ReAg₂O₄ (No. 156) / TASK / theoretical Eg^dir − Eg (TASK): 0.18 eV
YMoB₂O₆ (No. 148) / r2SCAN+U / maximum local magnetic moment: 1.83 μ_B / magnetization: 0.00 T / min(E_non-FM) − EFM: -1 meV per magnetic atom
Ni₃MgCa₂ (No. 194) / r2SCAN+rVV10 / ΔHf: -0.03 eV atom⁻¹
TaScCa₂O₆ (No. 14) / r²SCAN / theoretical min. direct gap: 4.34 eV
AlZnAsTe (No. 8) / r2SCANh / average volume per atom: 25.4 Å^3/atom
CoV2Se4 (C2/m) / r²SCAN / volumetric mass density: 5.99 g/cm3 / atomisation energy per atom: 4.25 eV atom⁻¹
NiAs-type MgTe / r²SCAN / magnetization M: 0.00 Bohr magnetons per atom
Ca₃IrC₃N₃ (No. 176) / r²SCAN / ΔHf: -0.75 eV atom⁻¹
ScLiCs₂F₆ (No. 225) / r²SCAN / magnetization M: 0.00 Bohr magnetons per atom
RuMnO₄ (No. 65) / r²SCAN / magnetization M: 0.17 Bohr magnetons per atom
Ni₅P (No. 63) / PBE / average volume per atom: 11.0 Å^3/atom
Mn₂CoF₆ (No. 2) / r2SCAN+U / average volume per atom: 12.6 Å^3/atom
TlRbBr₃ (No. 2) / r2SCAN+rVV10 / volumetric mass density: 5.36 g/cm3 / energy relative to competing phases: 91 meV per atom / atomisation energy per atom: 2.69 eV atom⁻¹
Au₄Ce₃Si₄ (No. 71) / r²SCAN / volumetric mass density: 9.48 g/cm3 / energy relative to competing phases: -9 meV per atom / atomisation energy per atom: 4.81 eV atom⁻¹ / density of states at the Fermi level: 0.42 per eV per atom
Cs5S2Cl (P21/c) / r2SCAN+rVV10 / theoretical band-gap energy: 2.56 eV
Lu₂NbO₆H (No. 13) / r²SCAN / ΔHf: -3.13 eV atom⁻¹